dried a-SiO2 slab with a free OH coverage of 1.4 nm⁻² and strained Si exposed at the surface, O atom (in C3H5O2; bonded to C) of reacted EtCOOH (split into C3H5O2 (on Si) and H (on O)), θ = 0.69 nm⁻² | r2SCAN ΔSCF on r2SCAN+rVV10 geometries (remark: its lab check passed, but had no case like this; one small patch, and a learned potential made the glass; the surface is metastable, as it has a lower form; other products may be lower) | O 1s core-level binding energy (CLBE, from the surface's pre-adsorption vacuum level, aligned to one measured peak) 538.02 eV | O 1s relative binding energy (substrate line set to zero) -0.15 eV | ΔBE_initial(O 1s) vs. substrate peak -0.18 eV | relaxation contribution to the O 1s chemical shift with respect to the substrate peak 0.03 eV
clean monoclinic HfO2(001) surface, surface O atom (bonded to 2 Hf, and to Mo of the adsorbate; 0.1 Å above the adsorbate-free surface's top heavy atom) beside reacted MoO2Cl2 (split into ClMoO2 (on Hf and O) and Cl (on Hf)), θ = 0.95 nm⁻² | r2SCAN ΔSCF on r2SCAN+rVV10 geometries (remark: its lab check passed, but had no case like this; the surface is metastable, as it has a lower form; other products may be lower) | O 1s core-level binding energy (CLBE, from the surface's pre-adsorption vacuum level, aligned to one measured peak) 536.29 eV | O 1s relative binding energy (substrate line set to zero) 0.24 eV | ΔBE_initial(O 1s) vs. substrate peak 0.28 eV | relaxation contribution to the O 1s chemical shift with respect to the substrate peak -0.04 eV
bare amorphous InGaZnO4, surface O atom (bonded to Ga and In, and to Ga of the adsorbate; 0.3 Å below the adsorbate-free surface's top heavy atom) beside intact adsorbed GaCl3, coverage 0.86 per nm² | r2SCAN ΔSCF on r2SCAN+rVV10 geometries (remark: its lab check passed, but had no case like this; one small patch, and a learned potential made the glass; partly dissociated, with a bond stretched by over 18%) | O 1s core-level binding energy (CLBE, from the surface's pre-adsorption vacuum level, aligned to one measured peak) 536.37 eV | O 1s relative binding energy (substrate line set to zero) 0.34 eV | ΔBE_initial(O 1s) vs. substrate peak 0.07 eV | relaxation contribution to the O 1s chemical shift with respect to the substrate peak 0.27 eV
Ru(0001) surface with a 1/4 ML p(2×2) oxygen adlayer in hcp hollow sites, surface O atom (bonded to 2 Ru, and to C of the adsorbate; 0.5 Å above the adsorbate-free surface's top heavy atom) beside intact adsorbed hexafluorobutadiene, θ = 0.99 nm⁻² | PBEsol ΔSCF on r2SCAN+rVV10 geometries (remark: its lab check passed, but had no case like this; at best metastable, as a reacted form is lower; a bond of the surface opens) | O 1s binding energy (referenced to the Fermi level, calibrated to one measured line) 531.37 eV
Mo(110), with half a layer of O in threefold hollows (2×1), surface O atom (bonded to 3 Mo, and to Mg of the adsorbate; 0.1 Å above the adsorbate-free surface's top heavy atom; one of 2 alike) beside intact adsorbed MgCp2, coverage 0.89 per nm² | PBEsol ΔSCF on r2SCAN+rVV10 geometries (remark: its lab check passed, but had no case like this; partly dissociated, with a bond stretched by over 18%) | O 1s binding energy (referenced to the Fermi level, calibrated to one measured line) 530.65 eV
hydroxylated α-Al2O3 (0001) facet with bridge-bonded OH at a surface concentration of 15.3/nm², surface O atom (bonded to H and Al, and to Ge of the adsorbate; donating an H bond to O; 0.2 Å above the adsorbate-free surface's top heavy atom) beside intact adsorbed GeF4, θ = 0.73 nm⁻² | HSE06 ΔSCF on r2SCAN+rVV10 geometries (remark: its lab check passed, but had no case like this) | O 1s core-level binding energy (CLBE, from the surface's pre-adsorption vacuum level, aligned to one measured peak) 537.22 eV | O 1s relative binding energy (substrate line set to zero) 3.06 eV
Si(100)-(2×1):F with F–Si–Si–F dimers, O atom (bonded to Mo, and to Si of the surface) of intact adsorbed MoO2Cl2, θ = 0.85 nm⁻² | r2SCAN ΔSCF on r2SCAN+rVV10 geometries (remark: its lab check passed, but had no case like this; a bond of the surface opens; less sure, as electrons probably drifted into a level that the hole pulls down) | O 1s core-level binding energy (CLBE, from the surface's pre-adsorption vacuum level, aligned to one measured peak) 536.84 eV
O-covered Ir(111) (0.25 ML, fcc sites, 2×2), O atom (in C10H10Co2O4; bonded to C; O-C 1.15 Å; one of 2 alike) of reacted dicobalt hexacarbonyl tert-butylacetylene (split into C10H10Co2O4 (on Ir), CO (on Ir and O) and CO2 (with O from the slab, with no bond to the surface)), θ = 0.98 nm⁻² | RPBE ΔSCF on r2SCAN+rVV10 geometries (remark: its lab check passed, but had no case like this; other products may be lower) | O 1s binding energy (referenced to the Fermi level, calibrated to one measured line) 531.86 eV
hydroxylated anatase TiO2(001) surface (4.7 terminal OH/nm²), surface O atom (bonded to Ti, and to Hf of the adsorbate; 0.2 Å below the adsorbate-free surface's top heavy atom) beside the adsorbed product of the step O-H* + HfCl4 → O-HfCl3* + HCl, θ = 0.78 nm⁻² | HSE06 ΔSCF on r2SCAN+rVV10 geometries (remark: its lab check passed, but had no case like this; the real surface's full reconstruction is left out; the product may have lower forms) | O 1s core-level binding energy (CLBE, from the surface's pre-adsorption vacuum level, aligned to one measured peak) 535.69 eV | O 1s relative binding energy (substrate line set to zero) -0.06 eV
W(110)/a-HfO2/W(110), O atom (bonded to 2 Hf at 2.15 to 2.26 Å and 3 W at 2.20 to 2.58 Å; 1.6 Å into the amorphous HfO2 from the electrode's outer plane) in a stack | r2SCAN ΔSCF (remark: atoms' shifts narrowly missed their lab check; one small model of the interface; the stack has a lower, rebuilt form; the oxide's binding energies are probably too high) | O 1s binding energy relative to the Fermi level, calibrated to one measured line 531.30 eV
Mo(110)/a-SiO2/Mo(110) (+1.8 O/nm²), O atom (bonded to 1 Si at 1.60 Å and 1 Mo at 1.95 Å with an angle of 151°; 2.0 Å into the amorphous SiO2 from the electrode's outer plane) in a stack | r2SCAN ΔSCF (remark: atoms' shifts narrowly missed their lab check; one small model of the interface; the stack has a lower, rebuilt form; the oxide's binding energies are probably too high) | O 1s binding energy relative to the Fermi level, calibrated to one measured line 530.46 eV
bare RuAl(110) surface, O atom (in C4O4W; bonded to C, and to Ru of the surface; O-C 1.22 Å, O-surface Ru 2.27 Å) of reacted W(CO)6 (split into C4O4W (on Al and Ru) and 2 × CO (on Ru)), θ = 1.00 nm⁻² | RPBE ΔSCF on r2SCAN+rVV10 geometries (remark: its lab check passed, but had no case like this; other products may be lower) | O 1s binding energy (referenced to the Fermi level, calibrated to one measured line) 531.02 eV